Calculated properties

compound; space group; case; theory; remark; result
elementary step *Zn(C2H5)2F + *MoO2F → *MoO2(C2H5)F + *Zn(C2H5)F on the Mo(110) surface; -; -; r²SCAN+rVV10//rev-vdW-DF2; "this method puts whole depositions too far uphill; a bond is so stretched that an adsorbate may be little more than its pieces"; reaction energy with each species adsorbed separately -0.12 eV
Ba-doped polar orthorhombic Hf0.25Zr0.75O2 (Pca2₁) with Ba on 6.25% of cation sites and charge-compensating vacancies on 3.12% of O sites; -; stress-free, one quasi-random Zr23Hf7Ba2O62 cell, single domain, axis 1 the long one and 3 along the polarization as counted from fluorite; DFT-PBEsol; not checked against measurements; "elastic tensor component C44 78 GPa; elastic tensor component C55 71 GPa; elastic tensor component C66 95 GPa"
initially pristine α-Al2O3(0001) after substitution of 2 F for each of 0.7 O atoms per nm²; -; 1.37 nm² cell; r²SCAN+rVV10; -; "Q_Bader (mean, before modification) of surface Al that ends up bonded to 1 added F 2.60 e; mean Bader charge of surface Al bonded to 1 added F, after modification 2.60 e; avg. Al-O back bond length, surface before modification, intact bonds, surface Al with 1 added F 1.902 angstrom; mean bond distance from surface Al carrying 1 added F to its back-bonded O neighbours, intact bonds, after modification 1.866 angstrom"
gas-phase negative ion formation via e⁻ + MoO2F2 → MoO2F⁻ + F; -; -; B2GP-PLYP-D3(BJ)//ωB97X-D3(BJ); not checked against measurements; minimum energy thermochemically required for the reaction at 0 K 3.54 eV
Si(001) surface with a 2×1 surface unit cell and H termination; -; reaction SiHCl(g) + H* → SiH2Cl* (insertion in a surface bond) at a surface Si atom, 2.36 nm² cell; transition-state theory on ωB97M-V//r²SCAN+rVV10; not checked against measurements; "log10(k/s⁻¹) from the adsorbed state at 800 °C 11.3; log10(k/s⁻¹) from the adsorbed state at 1000 °C 11.6"
otherwise H-covered Si(001) with a (2×1) reconstruction; -; "reaction SiH2Cl2(g) → SiH2Cl* + Cl* (dissociative adsorption; SiH2Cl goes to the As atom and Cl to the Si atom) at the two atoms of one dimer (bare Si and bare As), 2.36 nm² cell"; rev-vdW-DF2//r²SCAN+rVV10; not checked against measurements; "E_ads of the unreacted molecule (negative = bound) -0.30 eV; energy of the product relative to the separated reactants -0.37 eV"
the gas-phase dissociative ionization e⁻ + InH3(CO) → InH3 + CO⁺ + 2 e⁻; -; -; B2GP-PLYP-D3(BJ)//ωB97X-D3(BJ); not checked against measurements; minimum energy thermochemically required for the reaction at 0 K 14.28 eV
amorphous In-Ga-Zn oxide (In:Ga:Zn = 2:1:1); -; "O atom (neighbours Zn at 1.87 Å (which has 4 O), In at 2.16 Å (6 O), In at 2.25 Å (5 O), In at 2.26 Å (5 O); 2.75 Å from the defect) at an O vacancy (charge +2; the missing O was bonded to 3 In and 1 Zn; nearest metals In at 2.2 Å, In at 2.2 Å, In at 2.4 Å, Zn at 2.9 Å and In at 3.6 Å), 1 eV broadening, energy scale calibrated to ZnO's measured peak"; r²SCAN with a full core hole; "such values missed their lab check; a learned potential made the glass; includes a lasting rearrangement of the glass"; "leading-edge position of the O K-edge XAS at σ_abs = 0.25 Mb 531.59 eV; O K-edge XAS centroid (528–548 eV) 538.55 eV; O K-edge XAS peak position (1st of 4 peaks) 533.8 eV; energy position of oxygen K-edge XANES peak 2 of 4 538.4 eV; O K-edge absorption peak energy (3rd of 4 peaks) 541.7 eV; O K-edge NEXAFS peak position (4th of 4) 543.6 eV"
amorphous In-Ga-Zn oxide (In:Ga:Zn = 4:2:3); -; "O atom (bonded to 2 In and 1 Ga; 3.11 Å from the defect) at an O vacancy holding two H (charge +2; as one H on metal and a hydroxyl; the missing O was bonded to 2 In and 2 Ga; nearest metals Ga at 1.8 Å, Ga at 2.2 Å, In at 2.4 Å, In at 2.5 Å and Zn at 3.5 Å)"; DFT-r2SCAN; "such values missed their lab check; a learned potential made the glass; the sign means little, as η is near 1"; "¹⁷O quadrupolar coupling constant C_Q 2.38 MHz; quadrupole asymmetry parameter η 0.99"
otherwise H-covered Si(001) with a (2×1) reconstruction; -; reaction Cl* + H* → HCl(g) (recombinative desorption) at the two atoms of one dimer (Si-Cl and Ge-H), 2.36 nm² cell; r²SCAN+rVV10; "this method missed its lab check on barriers; no saddle was found"; E_act 2.70 eV
CH2C(CH)CH2* on O-precovered Ru(0001), 12.6 O nm⁻²; -; 1.59 nm² cell; RPBE//rev-vdW-DF2; "the same calculation in rev-vdW-DF2 missed its lab check on clean surfaces; the clean surface's cell may differ in width"; adsorption energy relative to that on the clean surface (positive = destabilized) 2.16 eV
isolated Mo atom on substrate-free single-layer h-BN with a 21.8° misorientation tilt boundary of pentagons and heptagons having homonuclear B-B bonds; -; -; RPBE on r²SCAN+rVV10 geometries; "not checked against measurements; assumes that the spin changes freely"; "energy barrier for penetration through the sheet from above, measured from the landing site 2.66 eV; Ea for penetration of the sheet from below, from the landing site 2.31 eV"
wurtzite CdS; P6_3mc; Ta dopant on a Cd site; DFT-HSE06; a further charge may be stable; "highest thermodynamically stable charge state 3 e; q_min (lowest stable charge state) 0.00 e"
isolated neutral W–Re atom pair; -; lowest electronic state found, the interaction energy over the bare nuclei's repulsion; scalar-relativistic r²SCAN; not checked against measurements; ratio of the interatomic potential to the unscreened nuclear Coulomb repulsion at 1 Å 0.00337
R-type WSe2 homobilayer switching from AbA BcB to AbA CaC stacking by interlayer sliding; -; at +1% biaxial strain, sites lettered from the bottom, anions in capitals; rev-vdW-DF2; not checked against measurements; "in-plane lattice constant held at that of the equally strained single layer 3.332 angstrom; electrostatic potential step change (top − bottom, in vacuum) 114.6 mV; switchable vertical polarization in 2D (half the absolute difference in areal dipole density between the two states) 0.507 pC/m; monolayer 2D elastic constant C11 115.8 N/m; monolayer 2D elastic constant C12 21.3 N/m"
the aqueous cleavage of the In-As bond of In(OH)2(H2O)-AsH2 (a cluster model of InAs) by HF2⁻; -; 3 further explicit waters, etchant at 1 mol/L, a path on which the metal first binds the new group; ωB97M-V/C-PCM//B3LYP-D4; "this method missed its lab check; the metal has fewer neighbors than in many solids, so may react far more easily than its film; the metal may hold too few waters; ωB97M-V's barriers on metals are below measured ones"; "Δ‡G at 25 °C (greatest increase from the reactants or any preceding local minimum, counting those off the path) 116.9 kJ/mol; log10 of the pseudo-first-order Eyring rate constant per bond in s⁻¹ at 25 °C and 1 mol/L etchant -7.7"